Compound; Space group; Functional; Elastic constant C13 [GPa]; Elastic constant C33 [GPa]; Elastic constant C44 [GPa]; Largest spin moment on one atom [μB]; Poisson's ratio (Hill average); Longitudinal speed of sound in a polycrystal [km/s]
trigonal EuLaZn3In intermetallic; #156; DFT (r2SCAN); 31.20; 48.74; 22.85; 6.927; 0.262; 3.409